Calculated properties

Task: estimate the r2SCAN ΔSCF result for a Zn atom (neighbours O at 2.01, 2.02, 2.36 and 2.50 Å; H at 1.53 Å; nearest metal Ga at 2.80 Å; 1.53 Å from the defect) at an O vacancy holding two H (charge 0; as two H on metals; the missing O was bonded to 2 In and 1 Ga; nearest metals Ga at 1.9 Å, In at 2.0 Å, In at 2.5 Å, Zn at 3.1 Å and Ga at 3.4 Å) in amorphous InGaZnO4 (cooled at 3 K/ps) (remark: not checked against measurements; a learned potential made the glass).
Answer: ΔEB(Zn 2p) with respect to the pristine-film Zn average -0.07 eV